Simulation summary

Sc2InN3 [I4/mmm], (110) surface, 9.2 Å film
functional: PBEsol
ionization energy: 4.1 eV

rhombohedral InSbTe3 [R3m, No. 160], 2D form, 1-layer
functional: LDA
remark: doubtful
ionization energy: 4.9 eV

trigonal InGaSe2 [P3m1, No. 156], 2D form, 1-layer
functional: vdW-DF-C09
remark: doubtful
ionization energy: 5.9 eV

trigonal Mg2ZnS3(11-20) slab [P-3m1, No. 164], 3.6 Å thick film
functional: HSE06@PBE
ionization energy: 6.2 eV